Calculated properties

gas-phase conversion of the N,N'-dimethylacetamidinate complex Ir(Me-amd)(CO)$_2$ to IrH(Me-amd)(CH$_3$)(CO)$_2$ by oxidative addition of CH$_4$, Me-amd: N,N'-dimethylacetamidinate / ωB97X-D3(BJ) / activation entropy at 298 K and 1 bar relative to the separated reactants on the singlet surface: -130.9 J/(mol K) / ZPE correction to the singlet barrier height measured from the isolated reactants: -3.5 kJ mol⁻¹
gas-phase proton-transfer reaction InHCl$_2$ + H$_2$ → InH$_2$Cl + HCl / ωB97X-D3(BJ) / activation entropy at 298 K and 1 bar relative to the separated reactants on the singlet surface: -108.3 J/(mol K) / ZPE correction to the singlet barrier height measured from the isolated reactants: 5.7 kJ mol⁻¹
gas-phase oxidative addition Rh(EtCp) + CH3OH → RhH(CH3O)(EtCp) / ωB97X-D3(BJ) / S(TS) − S(separated reactants) at 298 K and 1 bar on the triplet path: -162.9 J/(mol K) / ZPE(TS) − ZPE(separated reactants) for the triplet channel: -9.3 kJ mol⁻¹
the gas-phase ligand exchange CrO2Cl2 + SiH3N(CH3)2 → CrO2(N(CH3)2)Cl + SiH3Cl / ωB97X-D3(BJ) / activation entropy at 298 K and 1 bar relative to the separated reactants on the singlet surface: -206.1 J/(mol K) / ZPE correction to the singlet barrier height measured from the isolated reactants: 8.6 kJ mol⁻¹
gas-phase proton-transfer reaction GeH(NH$_2$)$_3$ + NH$_3$ → Ge(NH$_2$)$_4$ + H$_2$ / ωB97X-D3(BJ) / activation entropy at 298 K and 1 bar relative to the separated reactants on the singlet surface: -163.9 J/(mol K) / ZPE correction to the singlet barrier height measured from the isolated reactants: -3.4 kJ mol⁻¹
gas-phase abstraction Hf(N(CH3)2)3Cp + CH3 → Hf(CH3NCH2)(N(CH3)2)2Cp + CH4 / ωB97X-D3(BJ) / entropy change from separated reactants to the transition state on the doublet potential energy surface at 298 K and 1 bar: -145.5 J/(mol K) / ZPE(TS) − ΣZPE(isolated reactants) for the doublet path: -1.2 kJ mol⁻¹
protolysis MoO$_2$F$_2$ + HN(CH$_3$)$_2$ → MoO$_2$(N(CH$_3$)$_2$)F + HF (gas phase) / ωB97X-D3(BJ) / activation entropy at 298 K and 1 bar relative to the separated reactants on the singlet surface: -167.4 J/(mol K) / ZPE correction to the singlet barrier height measured from the isolated reactants: -3.0 kJ mol⁻¹
protolytic elimination of HBr from WBr5 + H2O2 to form W(OOH)Br4 in the gas phase / ωB97X-D3(BJ) / entropy change from separated reactants to the transition state on the doublet potential energy surface at 298 K and 1 bar: -170.9 J/(mol K) / ZPE(TS) − ΣZPE(isolated reactants) for the doublet path: -10.3 kJ mol⁻¹
gas-phase Cl$_2$ activation by RhH(CO)$_3$ through oxidative addition to yield RhHCl$_2$(CO)$_3$ / ωB97X-D3(BJ) (remark: spin-contaminated) / activation entropy at 298 K and 1 bar relative to the separated reactants on the singlet surface: -136.1 J/(mol K) / ZPE correction to the singlet barrier height measured from the isolated reactants: 0.2 kJ mol⁻¹
gas-phase proton-transfer reaction Al(CH$_3$)I$_2$ + HI → AlI$_3$ + CH$_4$ / ωB97X-D3(BJ) / activation entropy at 298 K and 1 bar relative to the separated reactants on the singlet surface: -158.7 J/(mol K) / ZPE correction to the singlet barrier height measured from the isolated reactants: 0.9 kJ mol⁻¹
gas-phase proton-transfer reaction BCl$_3$ + CH$_3$CH$_2$OH → BCl$_2$OCH$_2$CH$_3$ + HCl / ωB97X-D3(BJ) / activation entropy at 298 K and 1 bar relative to the separated reactants on the singlet surface: -159.6 J/(mol K) / ZPE correction to the singlet barrier height measured from the isolated reactants: -6.2 kJ mol⁻¹
the gas-phase ligand exchange SiHCl3 + Ga(CH3)3 → SiCl3CH3 + GaH(CH3)2 / ωB97X-D3(BJ) / activation entropy at 298 K and 1 bar relative to the separated reactants on the singlet surface: -186.1 J/(mol K) / ZPE correction to the singlet barrier height measured from the isolated reactants: 8.5 kJ mol⁻¹
vapor-phase conversion of RuCl2(CO)2 into Ru(SiH2Cl)Cl3(CO)2 via SiH2Cl2 oxidative addition / ωB97X-D3(BJ) (ωB97X-V for some structures) / S(TS) − S(separated reactants) at 298 K and 1 bar on the triplet path: -158.3 J/(mol K) / ZPE(TS) − ZPE(separated reactants) for the triplet channel: -1.2 kJ mol⁻¹
abstraction In(CH$_3$)$_3$(g) + O(g) → In(CH$_2$)(CH$_3$)$_2$(g) + OH(g) / ωB97X-D3(BJ) / S(TS) − S(separated reactants) at 298 K and 1 bar on the triplet path: -112.3 J/(mol K) / ZPE(TS) − ZPE(separated reactants) for the triplet channel: -15.2 kJ mol⁻¹
the gas-phase protolysis Rh(CH3O)F5 + CH3OH → Rh(CH3O)2F4 + HF / ωB97X-D3(BJ) (remark: spin-contaminated; a ground state's spin is unsure) / entropy change from separated reactants to the transition state on the doublet potential energy surface at 298 K and 1 bar: -179.5 J/(mol K) / ZPE(TS) − ΣZPE(isolated reactants) for the doublet path: -3.4 kJ mol⁻¹
gas-phase oxidative addition WCp2 + PH3 → WH(PH2)Cp2 / ωB97X-D3(BJ) / S(TS) − S(separated reactants) at 298 K and 1 bar on the triplet path: -139.6 J/(mol K) / ZPE(TS) − ZPE(separated reactants) for the triplet channel: 3.9 kJ mol⁻¹
the gas-phase abstraction CuCl + GeH3 → Cu + GeH3Cl / ωB97X-D3(BJ) / entropy change from separated reactants to the transition state on the doublet potential energy surface at 298 K and 1 bar: -132.6 J/(mol K) / ZPE(TS) − ΣZPE(isolated reactants) for the doublet path: 6.9 kJ mol⁻¹
the gas-phase silylation Rh(MeCp)(chd) + SiH4 → Rh(SiH3)(chd) + MeCpH, MeCpH: 1-methylcyclopentadiene, chd: 1,3-cyclohexadiene / ωB97X-D3(BJ) / activation entropy at 298 K and 1 bar relative to the separated reactants on the singlet surface: -139.5 J/(mol K) / ZPE correction to the singlet barrier height measured from the isolated reactants: -0.9 kJ mol⁻¹
the gas-phase oxygen transfer Ir(acac)(cod) + N2O → IrO(acac)(cod) + N2, acac: acetylacetonate, cod: 1,5-cyclooctadiene / ωB97X-D3(BJ) (remark: spin-contaminated) / activation entropy at 298 K and 1 bar relative to the separated reactants on the singlet surface: -146.7 J/(mol K) / ZPE correction to the singlet barrier height measured from the isolated reactants: -6.1 kJ mol⁻¹
gas-phase proton-transfer reaction Ti(CH$_3$O)Cl$_3$ + CH$_3$OH → Ti(CH$_3$O)$_2$Cl$_2$ + HCl / ωB97X-D3(BJ) / activation entropy at 298 K and 1 bar relative to the separated reactants on the singlet surface: -159.7 J/(mol K) / ZPE correction to the singlet barrier height measured from the isolated reactants: -9.5 kJ mol⁻¹
gas-phase OA reaction Ir(hfac)(CO)$_2$ + HI ⟶ IrH(hfac)I(CO)$_2$, hfac: hexafluoroacetylacetonate / ωB97X-D3(BJ) / activation entropy at 298 K and 1 bar relative to the separated reactants on the singlet surface: -150.6 J/(mol K) / ZPE correction to the singlet barrier height measured from the isolated reactants: 2.7 kJ mol⁻¹
gas-phase proton-transfer reaction Sn(CH$_3$O)Cl$_3$ + CH$_3$OH → Sn(CH$_3$O)$_2$Cl$_2$ + HCl / ωB97X-D3(BJ) / activation entropy at 298 K and 1 bar relative to the separated reactants on the singlet surface: -170.0 J/(mol K) / ZPE correction to the singlet barrier height measured from the isolated reactants: -7.6 kJ mol⁻¹
protolytic elimination of HBr from BBr3 + (CH3)2NNH2 to form BBr2NHN(CH3)2 in the gas phase / ωB97X-D3(BJ) / activation entropy at 298 K and 1 bar relative to the separated reactants on the singlet surface: -174.4 J/(mol K) / ZPE correction to the singlet barrier height measured from the isolated reactants: -3.0 kJ mol⁻¹
reaction Co(CH$_2$CHCH$_2$)(CO)$_3$(g) + Si$_2$Cl$_6$(g) → Co(SiCl$_3$)(CO)$_3$(g) + SiCl$_3$CH$_2$CHCH$_2$(g) / ωB97X-D3(BJ) / activation entropy at 298 K and 1 bar relative to the separated reactants on the singlet surface: -212.7 J/(mol K) / ZPE correction to the singlet barrier height measured from the isolated reactants: 3.9 kJ mol⁻¹